First-principles data

the aqueous equilibrium [Zr(OH)4(H2O)2] + NH3 ⇌ [Zr(NH3)(OH)4(H2O)] + H2O was studied in ωB97M-V/SMD//B3LYP-D4 with 12 explicit outer waters plus a DLPNO-CCSD(T) correction found without them (remark: not checked against measurements, and ωB97M-V/SMD's mean absolute error on binding constants is 1.8 log units), where its log10 of the equilibrium constant at 25 °C equals 2.2.
Within ωB97M-V/C-PCM//B3LYP-D4 with no outer waters, the complexation reaction [Si(OH)4] + C2H5NO2 ⇌ [Si(C2H4NO2)(OH)3] + H2O in aqueous medium (ligand, in any protonation state: glycinate) (remark: not checked against measurements, and ωB97M-V/SMD's mean absolute error on binding constants is 8.1 log units) is found to have a log10 of the equilibrium constant at 25 °C of -2.5.
Within LC-ωPBE-D3(BJ)/SMD//B3LYP-D4 with no outer waters, the aqueous equilibrium [SiF4(OH)]⁻ + HF ⇌ [SiF5(H2O)]⁻ (remark: not checked against measurements, and ωB97M-V/SMD's mean absolute error on binding constants is 8.1 log units) is found to have a log10 of the equilibrium constant at 25 °C of 3.7.
the complexation reaction [Hf(HPO4)(OH)2(H2O)3] + H3PO4 ⇌ [Hf(HPO4)(H2PO4)(OH)(H2O)3] + H2O in aqueous medium (ligand, in any protonation state: phosphate) was studied in PBE0-D3(BJ)/SMD//B3LYP-D4 with no outer waters (remark: not checked against measurements, and ωB97M-V/SMD's mean absolute error on binding constants is 8.1 log units), where its log10 of the equilibrium constant at 25 °C equals 10.5.
Within ωB97M-V/SMD//B3LYP-D4 with no outer waters, Ti(OH)4(H2O)2 + C2H5NO2 = Ti(C2H4NO2)(OH)3(H2O) + 2 H2O (aqueous) (ligand, in any protonation state: glycinate) (remark: not checked against measurements, and ωB97M-V/SMD's mean absolute error on binding constants is 8.1 log units) is found to have a log10 of the equilibrium constant at 25 °C of 8.9 and a standard Gibbs energy of reaction at 25 °C of -50.7 kJ/mol.
Within PBE0-D3(BJ)/SMD//B3LYP-D4 with no outer waters, [Ge(OH)6]²⁻(aq) + HF(aq) ⇌ [GeF(OH)5]²⁻(aq) + H2O (remark: not checked against measurements, and ωB97M-V/SMD's mean absolute error on binding constants is 8.1 log units) is found to have a log10 of the equilibrium constant at 25 °C of 11.4.
[TiO(OH)4]²⁻(aq) + C2H5NO2(aq) ⇌ [TiO(C2H4NO2)(OH)3(H2O)]²⁻(aq) (ligand, in any protonation state: glycinate) was studied in ωB97M-V/SMD//B3LYP-D4 with 12 explicit outer waters plus a DLPNO-CCSD(T) correction found without them (remark: not checked against measurements, and ωB97M-V/SMD's mean absolute error on binding constants is 1.8 log units), where its log10 of the equilibrium constant at 25 °C equals 1.6.
Within ωB97M-V/SMD//B3LYP-D4 with no outer waters and a literature proton hydration energy, the reaction of [Zr(OH)4(H2O)2] with NCS⁻ and H⁺ in water to give [Zr(NCS)(OH)3(H2O)2] and H2O (ligand, in any protonation state: thiocyanate) (remark: not checked against measurements, and ωB97M-V/SMD's mean absolute error on binding constants is 8.1 log units) is found to have a log10 of the equilibrium constant at 25 °C of 7.6 and a standard Gibbs energy of reaction at 25 °C of -43.6 kJ/mol.
Within r2SCAN-D4/SMD//B3LYP-D4 with no outer waters, the aqueous-phase reaction [TiO(H2O)5]²⁺ + C2H8O7P2 → [Ti(C2H7O7P2)(OH)(H2O)3]²⁺ + 2 H2O (ligand, in any protonation state: 1-hydroxyethane-1,1-diphosphonate) (remark: not checked against measurements, and ωB97M-V/SMD's mean absolute error on binding constants is 8.1 log units) is found to have a log10 of the equilibrium constant at 25 °C of 5.5.
the aqueous equilibrium [PtCl5(OH)]²⁻ + Cl⁻ + H⁺ ⇌ [PtCl6]²⁻ + H2O was studied in LC-ωPBE-D3(BJ)/SMD//B3LYP-D4 with no outer waters and a literature proton hydration energy (remark: not checked against measurements, and ωB97M-V/SMD's mean absolute error on binding constants is 8.1 log units), where its log10 of the equilibrium constant at 25 °C equals 14.3.
Within DLPNO-CCSD(T)/CBS//B3LYP-D4 plus ωB97M-V/SMD solvation with no outer waters, the reaction of aqueous ReO2(O2)(OH)(H2O) with H2O2 to form ReO3(HO2)(H2O2)(H2O) (ligand, in any protonation state: peroxide) (remark: not checked against measurements, and ωB97M-V/SMD's mean absolute error on binding constants is 8.1 log units) is found to have a log10 of the equilibrium constant at 25 °C of -3.3.
Within DLPNO-CCSD(T)/CBS//B3LYP-D4 plus ωB97M-V/SMD solvation with no outer waters, the complexation reaction [WOF4(H2O)] + HF ⇌ [WF5(OH)] + H2O in aqueous medium (remark: not checked against measurements, and ωB97M-V/SMD's mean absolute error on binding constants is 8.1 log units) is found to have a log10 of the equilibrium constant at 25 °C of -15.4.
Within PBE0-D3(BJ)/SMD//B3LYP-D4 with no outer waters, the aqueous equilibrium [MoO3(OH)]⁻ + C2H6O2 ⇌ [MoO3(C2H5O2)]⁻ + H2O (ligand, in any protonation state: ethylene glycol) (remark: not checked against measurements, and ωB97M-V/SMD's mean absolute error on binding constants is 8.1 log units) is found to have a log10 of the equilibrium constant at 25 °C of -1.4.
the aqueous ligand substitution [GeF4(OH)(H2O)]⁻ + HF → [GeF5(H2O)]⁻ + H2O was studied in ωB97M-V/SMD//B3LYP-D4 with 12 explicit outer waters plus a DLPNO-CCSD(T) correction found without them (remark: not checked against measurements, and ωB97M-V/SMD's mean absolute error on binding constants is 1.8 log units), where its log10 of the equilibrium constant at 25 °C equals 3.6.
the aqueous equilibrium [TaO(OH)3(H2O)2] + H3P2O7⁻ + H⁺ ⇌ [Ta(H2P2O7)(OH)3(H2O)] + 2 H2O (ligand, in any protonation state: pyrophosphate) was studied in ωB97M-V/SMD//B3LYP-D4 with no outer waters and a literature proton hydration energy (remark: not checked against measurements, and ωB97M-V/SMD's mean absolute error on binding constants is 8.1 log units), where its log10 of the equilibrium constant at 25 °C equals 14.6 and its standard Gibbs energy of reaction at 25 °C equals -83.1 kJ/mol.
Within ωB97M-V/C-PCM//B3LYP-D4 with no outer waters, the aqueous equilibrium [Zr(OH)2(H2O)6]²⁺ + C4H6O6 ⇌ [Zr(C4H4O6)(H2O)6]²⁺ + 2 H2O (ligand, in any protonation state: L-tartrate) (remark: not checked against measurements, and ωB97M-V/SMD's mean absolute error on binding constants is 8.1 log units) is found to have a log10 of the equilibrium constant at 25 °C of 6.3.
Within LC-ωPBE-D3(BJ)/SMD//B3LYP-D4 with no outer waters, the aqueous equilibrium [MoO3(C2H3O2)]⁻ + C2H4O2 ⇌ [MoO3(C2H3O2)(C2H4O2)]⁻ (ligand, in any protonation state: acetate) (remark: not checked against measurements, and ωB97M-V/SMD's mean absolute error on binding constants is 8.1 log units) is found to have a log10 of the equilibrium constant at 25 °C of -1.6.
WO2(OH)2(H2O)2 + C6H6O2 = WO(C6H4O2)(OH)2(H2O) + 2 H2O (aqueous) (ligand, in any protonation state: catecholate) was studied in LC-ωPBE-D3(BJ)/SMD//B3LYP-D4 with no outer waters (remark: not checked against measurements, and ωB97M-V/SMD's mean absolute error on binding constants is 8.1 log units), where its log10 of the equilibrium constant at 25 °C equals 4.2.
Within DLPNO-CCSD(T)/CBS//B3LYP-D4 plus ωB97M-V/SMD solvation with no outer waters, the ligand-exchange reaction [VO2(H2O)4]⁺ + C2H2O4 → [VO(C2HO4)(OH)(H2O)2]⁺ + 2 H2O in aqueous solution (ligand, in any protonation state: oxalate) (remark: not checked against measurements, and ωB97M-V/SMD's mean absolute error on binding constants is 8.1 log units) is found to have a log10 of the equilibrium constant at 25 °C of -6.3.
the aqueous equilibrium [TaF4(OH)2]⁻ + HF ⇌ [TaF5(OH)]⁻ + H2O was studied in ωB97M-V/SMD//B3LYP-D4 with 12 explicit outer waters (remark: not checked against measurements, and ωB97M-V/SMD's mean absolute error on binding constants is 1.8 log units), where its log10 of the equilibrium constant at 25 °C equals 3.5 and its standard Gibbs energy of reaction at 25 °C equals -19.9 kJ/mol.
the formation of [HfCl3(OH)3]²⁻ from [HfCl2(OH)4]²⁻, Cl⁻ and H⁺ in aqueous solution with release of H2O was studied in LC-ωPBE-D3(BJ)/SMD//B3LYP-D4 with no outer waters and a literature proton hydration energy (remark: not checked against measurements, and ωB97M-V/SMD's mean absolute error on binding constants is 8.1 log units), where its log10 of the equilibrium constant at 25 °C equals 12.9.
the formation of [HfCl4(OH)2]²⁻ from [HfCl3(OH)3]²⁻, Cl⁻ and H⁺ in aqueous solution with release of H2O was studied in LC-ωPBE-D3(BJ)/SMD//B3LYP-D4 with no outer waters and a literature proton hydration energy (remark: not checked against measurements, and ωB97M-V/SMD's mean absolute error on binding constants is 8.1 log units), where its log10 of the equilibrium constant at 25 °C equals 11.5.
the aqueous equilibrium [SiF4(OH)2]²⁻ + HF ⇌ [SiF5(OH)]²⁻ + H2O was studied in ωB97M-V/SMD//B3LYP-D4 with no outer waters (remark: not checked against measurements, and ωB97M-V/SMD's mean absolute error on binding constants is 8.1 log units), where its log10 of the equilibrium constant at 25 °C equals 11.8 and its standard Gibbs energy of reaction at 25 °C equals -67.1 kJ/mol.
Within PBE0-D3(BJ)/SMD//B3LYP-D4 with no outer waters, [GeF5(OH)]²⁻(aq) + HF(aq) ⇌ [GeF6]²⁻(aq) + H2O (remark: not checked against measurements, and ωB97M-V/SMD's mean absolute error on binding constants is 8.1 log units) is found to have a log10 of the equilibrium constant at 25 °C of 8.4.